vdW-DF2 predicts that a (010) slab of LaRuSi2 (P2_1/m) (thickness t = 10.2 Å) has a computed band gap of 0.0 eV. HSE06 predicts that B1 ZrN has a density of states within about 0.4 eV of the Fermi level of 0.278 states/eV per atom. HSE12s predicts that L12 MnPt3 (Pm-3m) has a computed band gap of 0.0 eV. HISS predicts that the (11-20) surface of Mg2PbS3 (P-3m1) (3.8 Å film) has a computed band gap of 3.9 eV. HSE03 gives the (11-20) surface of TiMo2 (P-3m1) (8.8 Å film) a work function of 4.4 eV. PBEsol+DMFT gives Ti7FeIn4N4 (P-3m1) (middle pair) a largest lasting moment of a d shell in the paramagnet of 1.784 μB and a largest instantaneous moment of a d shell of 2.330 μB. PBEsol gives HfTi3Ni4Si4 (P-43m) an electron effective mass of 0.77 electron masses. rVV10 predicts that a neutral Va_Mo center (site 1 of 3) in Mo3VS5Se3 (P3m1) (36-atom supercell, referenced to the pure elements) has a formation energy of 5.0 eV. PET-OMAD-S (machine-learned potential) predicts that ZrVN2 (P3m1) has an elastic constant C44 of 176.4 GPa and a Poisson's ratio (Hill average) of 0.293. r2SCAN gives a Pb_In center (next to 4 Ag and 6 Au) in Au3Ag2In3 (C2/m) (1 of 9 replaced) a lattice constant a of 9.355 Å, a lattice constant b of 3.713 Å, a lattice constant c of 9.473 Å, a mean distance from the doped site to its 10 nearest neighbours of 3.062 Å and a change in volume per atom of 1.717 %. HSE12s+SOC predicts that a (110) slab of Zr2NbIn (P4/mmm) (thickness t = 9.9 Å) has a computed band gap of 0.0 eV. vdW-DF2 gives CuGe3As4 (Pmn21) a density of states within about 0.4 eV of the Fermi level of 0.279 states/eV per atom.